Computed values

With r²SCAN, we obtain for BaSrBiInO6 in F-43m a gap slope with pressure of 74.9 meV/GPa, a computed gap slope with log volume of -10.1 eV, a computed least direct gap slope with log volume of -10.1 eV and a hydrostatic bulk modulus of 135 GPa.